Calculated properties

formula, symmetry, functional, enthalpy of mixing ΔH_mix with respect to pure Ia-3 silicon and Ia-3 germanium [meV atom⁻¹]
Si5Ge3, P1, PET-OMAD-S (machine-learned potential), 14.29